DFT results

| formula | symmetry | system | functional | remark | result | expt. |
|---|---|---|---|---|---|---|
| rhombohedral V2HfC2 | R-3m, no. 166 | - | DFT (r2SCAN) | - | unit cell dimension a 3.050 angstrom; c-axis length 21.56 angstrom; crystal density 8.728 g/cc; mean NN distance 2.085 angstrom | - |
| orthorhombic MnZr2B4 | Immm, no. 71 | - | WC | doubtful: it includes the strain energy of another functional's geometry | formation energy -0.48 eV per atom | - |
| ZrFe4Au | F-43m | - | SCAN+rVV10 | - | electronic DOS in a window of about ±0.2 eV centered on the Fermi energy 0.458 states/eV per atom; spin polarization near EF -24.38 %; maximum local spin moment 2.541 Bohr magnetons | - |
| tetragonal GaRuMg | I4mm, no. 107 | - | SevenNet-0 (machine-learned potential) | without LO-TO splitting | highest phonon wavenumber at q = 0 (without LO–TO splitting) 294 1/cm | - |
| Ta3Pt | Pm-3n | - | MACE-MPA-0 (machine-learned potential) | - | bulk elastic modulus 305 GPa | - |
| hexagonal Ga3NiPt2Y3 | P-62m, no. 189 | - | PET-OMat-S (machine-learned potential) | - | lowest zone-centre optic mode frequency (negative when imaginary) 79.40 1/cm | - |
| tetragonal CrBa2SbSO5 | I4mm, no. 107 | - | hybrid DFT (HSE06) | - | directionally averaged hole effective mass (harmonic mean) 0.555 m_e; maximum local spin moment 2.679 Bohr magnetons | - |
| rhombohedral Pt2NiSe6 | R-3, no. 148 | - | r2SCAN+rVV10 | - | formation energy -0.40 eV per atom | - |
| LiYPtPb | F-43m | - | PET-OMat-S+D3(BJ) (machine-learned potential) | - | bulk elastic modulus 92 GPa | - |
| rhombohedral HfNa2I6 | R-3, no. 148 | - | rVV10 | - | volume per atom 37.4 Å^3/atom | - |
| tetragonal SrGeP | P4/nmm, no. 129 | - | hybrid DFT (HSE06) | without LO-TO splitting | highest phonon wavenumber at q = 0 (without LO–TO splitting) 415 1/cm | - |
| cubic cadmium sulphide | F-43m, no. 216 | shear strain of +4.5% between the [110] and [001] directions | evGW@r2SCAN | - | computed Eg 2.38 eV | unstrained CdS (sphalerite, F-43m): band gap = 2.4 eV |